Computed values

InCu7O4 (No. 12)
functional: PBEsol
a-axis lattice constant: 6.309 Å
unit-cell edge length b: 5.919 Å
c-axis length: 9.129 Å
density: 6.189 g/cc
mean distance to the closest neighbouring atom: 1.881 Å
conventional unit-cell parameter β: 101.0 °

tetragonal K2SnBr6 (No. 128)
functional: PBE
a-axis lattice constant: 7.551 Å
c-axis length: 11.21 Å
density: 3.514 g/cc
mean distance to the closest neighbouring atom: 2.842 Å
minimum nearest-neighbour distance for Sn: 2.651 Å
experimental value: K2SnBr6 (phase not stated): density = 3.783 g/cm³